Calculated properties

Crystal; Space group; Theory; Computed band gap [eV]
Sr2Sn2AsP; Pm; HSE06; 0.00